Calculated properties

| compound | space group | theory | DOS within ~0.4 eV of E_F [states/eV per atom] |
|---|---|---|---|
| La2IrSn8 | Cmmm | MS-B86bl | 0.425 |